First-principles data

cubic LiTmNiSn [No. 216] by DFT-PBEsol → formation energy from the elements -0.52 eV per atom
Mn2FePtNi8 [Cm] by BEEF-vdW (remark: doubtful: it includes the strain energy of another functional's geometry) → formation energy from the elements -0.12 eV per atom
Hf3ZrN2Te2 [P3m1] by DFT (LDA) (remark: doubtful: it includes the strain energy of another functional's geometry) → formation energy from the elements -1.32 eV per atom
monoclinic MgCdPbSnTe4 [No. 10] by AM05 (remark: doubtful: it includes the strain energy of another functional's geometry) → formation energy from the elements -0.42 eV per atom
tetragonal HfAu8 [No. 139] by DFT-PBEsol → formation energy from the elements -0.19 eV per atom
tetragonal MgGa2Te4 [No. 111] by DFT-PBEsol → formation energy from the elements -0.41 eV per atom
trigonal Ge3Sn4 [No. 164] by DFT-PBEsol → formation energy from the elements 0.11 eV per atom
MnAuCoGe [F-43m] by MACE-MPA-0 (machine-learned potential) → formation energy from the elements 0.11 eV per atom
monoclinic Hf4Zn2Ga5 [No. 10] by r²SCAN+SOC (remark: doubtful: it includes the strain energy of another functional's geometry) → formation energy from the elements -0.40 eV per atom
rhombohedral MgPSe3 [No. 148] by HSE06+D3(BJ) (remark: doubtful: it includes the strain energy of another functional's geometry) → formation energy from the elements -0.73 eV per atom
IrSn2 [Fm-3m] by vdW-DF-C09 → formation energy from the elements -0.21 eV per atom
tetragonal TaSi5C6 [No. 115] by PET-MAD-S 1.6 (machine-learned potential) → formation energy from the elements -0.21 eV per atom
SrCaGe4O10 [P1] by WC (remark: doubtful: it includes the strain energy of another functional's geometry) → formation energy from the elements -2.10 eV per atom
rhombohedral MgCdHg2Se4 [No. 160], R3m order with 30% unlike pairs by DFT-HSE06 → formation energy from the elements -0.69 eV per atom
trigonal Hf3SSe3Te2 [No. 156] by r²SCAN-L (remark: doubtful: it includes the strain energy of another functional's geometry) → formation energy from the elements -1.34 eV per atom
tetragonal Ba2TeSe2 [No. 139] by DFT-PBEsol → formation energy from the elements -1.60 eV per atom
monoclinic CdHfSiO5 [No. 15] by MS2 (remark: doubtful: it includes the strain energy of another functional's geometry) → formation energy from the elements -2.76 eV per atom
tetragonal CaLiBi [No. 129] by DFT-r2SCAN → formation energy from the elements -0.94 eV per atom
orthorhombic Ti3Pt2NiSi3 [No. 44] by vdW-DF-cx (remark: doubtful: it includes the strain energy of another functional's geometry) → formation energy from the elements -0.87 eV per atom
rhombohedral RhNi3Cu3Al [No. 160] by DFT-PBEsol → formation energy from the elements -0.08 eV per atom
hexagonal AuS [No. 194] by rev-vdW-DF2 → formation energy from the elements 0.21 eV per atom
rhombohedral SrMgPt4Sn2 [No. 166] by WC (remark: doubtful: it includes the strain energy of another functional's geometry) → formation energy from the elements -0.68 eV per atom
Mg5Y [C2/m] by DFT-PBEsol → formation energy from the elements -0.02 eV per atom
Sc2Se2Te [R3m] by rVV10 → formation energy from the elements -1.47 eV per atom